When tetragonal strontium scandium sulfide (Sr3Sc2S6) (I4/mmm, no. 139) is calculated with DFT (PBEsol), the formation energy per atom is -1.99 eV per atom.

We ran DFT (PBEsol) on monoclinic ordered In0.5Ga0.5Sb (Cm, no. 8) and found that its formation energy per atom is 0.00 eV per atom.

We ran PBE+D3 on trigonal ordered Ge0.5SiSn0.5C (P3m1, no. 156) and found that its formation energy per atom is 0.46 eV per atom.

When rhombohedral barium strontium platinum antimonide (Ba2SrPt3Sb3) (R32, no. 155) is calculated with DFT (PBEsol), the formation energy per atom is -0.92 eV per atom.

When monoclinic lanthanum cadmium tin oxide (La2CdSnO6) (P21/c, no. 14) is calculated with DFT (PBEsol), the formation energy per atom is -2.48 eV per atom.

When orthorhombic hafnium palladium silicide (HfPdSi) (Pnma, no. 62) is calculated with PET-MAD-S 1.6 (machine-learned potential), the formation energy per atom is -0.98 eV per atom.

We ran WC on monoclinic ordered In0.2Ga0.4Al0.4As0.8P0.2 (Cm, no. 8) (remark: doubtful: it includes the strain energy of another functional's geometry) and found that its formation energy per atom is -0.37 eV per atom.

We ran MACE-MPA-0+D3(BJ) (machine-learned potential) on a free-standing 2D crystal of orthorhombic PAsO4 (Pnma, no. 62) (number of layers: 1) (remark: doubtful: it relaxed to a cell whose proportions differ from the given one's by over 8%) and found that its formation energy per atom is -1.79 eV per atom.